DFT results

With r2SCAN+rVV10, we obtain for Pb₂GeTeSe₂ (No. 156) (remark: the crystal is unstable) a reaction energy for release of solid selenium of 0.24 eV per Se atom.